* In2Al2P3As in P-4m2, tetragonal, uniaxial [110] strain of +3%: GGA-PBEsol (remark: without LO-TO splitting) ω_max(Γ) 404 cm-1
* Pt8Ni2ZnHg in I4/mmm, tetragonal: MACE-MPA-0 (machine-learned potential) (remark: without LO-TO splitting) ω_max(Γ) 220 cm-1
* Cd4SnSe3Te2 in R3m, rhombohedral, with the lattice vectors of Pb4SnSe3Te2: GGA-PBEsol (remark: doubtful: a control may not isolate what it is meant to, or may not be quite as described; without LO-TO splitting) ω_max(Γ) 143 cm-1
* HfTiNbGe in P4mm, tetragonal, with the lattice vectors of HfTiNbSn: HSE06 hybrid DFT (remark: without LO-TO splitting) ω_max(Γ) 233 cm-1
* ordered MgS0.25Te0.75 in P3m1, trigonal: r2SCAN meta-GGA (remark: without LO-TO splitting) ω_max(Γ) 368 cm-1
* InAl2NAs2 in Immm, orthorhombic: r2SCAN meta-GGA (remark: doubtful: it relaxed to a cell whose proportions differ from the given one's by over 8%; without LO-TO splitting) ω_max(Γ) 362 cm-1
* Cu2SiO4 in I-42d, +1.6% biaxial strain in the (001) plane: PET-OMat-S (machine-learned potential) (remark: without LO-TO splitting) ω_max(Γ) 857 cm-1
* Be4IrTl in F-43m, cubic: GGA-PBEsol (remark: without LO-TO splitting) ω_max(Γ) 626 cm-1
* B5N2P2As in I-4m2, tetragonal, pressurized to 5 GPa: BEEF-vdW (remark: without LO-TO splitting) ω_max(Γ) 936 cm-1
* B4CO4 in I-4, at 2.5 GPa: r2SCAN meta-GGA (remark: without LO-TO splitting) ω_max(Γ) 1184 cm-1
* Y2GeS in I-42d, tetragonal: r2SCAN meta-GGA (remark: without LO-TO splitting) ω_max(Γ) 261 cm-1
* CsCuSe in Cmcm, orthorhombic, +2.4% [100] uniaxial strain, lateral dimensions fixed: DFT-LDA (remark: without LO-TO splitting) ω_max(Γ) 347 cm-1
* Cs4Au2PAs in Amm2: GGA-PBEsol (remark: without LO-TO splitting) ω_max(Γ) 296 cm-1
* Cs4Au2PBi in Amm2, orthorhombic: PET-MAD-S 1.6 (machine-learned potential) (remark: without LO-TO splitting) ω_max(Γ) 300 cm-1
* Cs2Cd2SSe2 in C2/m, monoclinic, -1% isotropic strain within the (100) plane: r2SCAN meta-GGA (remark: without LO-TO splitting) ω_max(Γ) 335 cm-1
* L12 CrNi3, uniaxial [001] strain of -2%: GGA-PBEsol (remark: without LO-TO splitting) ω_max(Γ) 295 cm-1